Simulation summary

polar orthorhombic (Pca21) Hf0.5Zr0.5O2 with Ga on 6.25% of the cation sites and P on 6.25% of the cation sites, stress-free, one quasi-random Hf14Zr14Ga2P2O64 cell, single domain, axis 1 the long one and 3 along the polarization as counted from fluorite by r²SCAN (remark: not checked against measurements) => d31 -10.9 pm/V, d32 -4.7 pm/V, d15 -9.3 pm/V, d24 5.0 pm/V
reaction Rh(CH2CHCHCH2)(Cp)* → Rh(CH2CHCHCH2)* + (Cp)* on Rh(111) precovered with 7.6 CO per nm², in-plane cell area 1.57 nm² by harmonic transition-state theory on r²SCAN+rVV10//rev-vdW-DF2 (remark: the same calculation in rev-vdW-DF2 missed its lab check on clean surfaces' barriers; the slab's lower magnetic state isn't used; may be too fast, as any rise to the separated fragments isn't counted) => log10 of the probability of reaction per impinging gas molecule at 300 °C, provided the layer does not block it 0.0
amorphous Al3O3N, reaction Al-O + H2 → Al-H + H-O of one molecule with one Al-O bond, lowest found in a search over such bonds by r²SCAN+rVV10 (remark: this method missed its lab check on reaction energies; a learned potential made the glass; the search is unsure in glasses with a metal; the attacked bond doesn't fully break) => E(product) − E(empty glass) − E(free molecule) 0.27 eV
aqueous Ge-O scission with HF as the etching species (Ge(OH)3-OGe(OH)3 cluster for GeO2), +1 explicit H2O, [etchant] = 1 M, associative route by B3LYP-D4/C-PCM (remark: this method missed its lab check) => Gibbs free energy increase at 25 °C between the two points that define the ωB97M-V barrier 39.8 kJ mol⁻¹